B3LYP-D4/C-PCM gives the second transition state in the aqueous cleavage of the Si-Ge bond of SiH2(OH)-GeH3 (a cluster model of SiGe) by HF2⁻ with NH4⁺ (3 further explicit waters, etchant at 1 mol/L, its parts already together, associative path; at this point: Si-Ge breaks) an interatomic distance r(Si-Ge) for the bond to the departing group of 3.410 angstrom and an absolute value of the imaginary frequency of 56 cm-1.

B3LYP-D4/C-PCM gives the first saddle point for oxidation of the Si-Ge bond of Si(GeH3)(OH)2-GeH3, a cluster model of SiGe, by H2O2 in water (2 further explicit waters, etchant at 1 mol/L, multistep oxidation; at this point: Si-O forms and 2 H transfers) an interatomic distance r(Si-Ge) for the bond to the departing group of 2.405 angstrom, an absolute value of the imaginary frequency of 227 cm-1, a length of the partially formed Si-O bond of 1.937 angstrom and an entering group–reaction centre–leaving group angle of 90 degrees.